Simulation summary

Crystal  Case  Functional  Remark  Base-10 logarithm of the equilibrium fractional coverage of the intact adsorbate at 250 °C, without reactions
disordered RuO2 layer on Ru(0001), with 3.8 OH per nm² (a model of ruthenium's native oxide), carrying the product of O-H* + MoOCl4 → O-MoOCl3* + HCl  H2 adsorbed, 1.57 nm² cell, gas at 10 Pa  transition-state theory on rev-vdW-DF2//r2SCAN+rVV10  not checked against measurements; its electronic state is in doubt; one patch of a glass that a learned potential made  -8.6